Computed values

compound	space group	case	theory	result	measured
AgGaSeS	No. 24	-	LDA	maximum zone-centre phonon frequency ω$_{max}$ of the modelled cell 342.6 cm⁻¹	-
HgTe	P3221	(10-10) surface, 6.9 Å film	LDA	IP 4.97 eV	HgTe (F-43m): ionisation energy 5.5 eV (photoelectric threshold)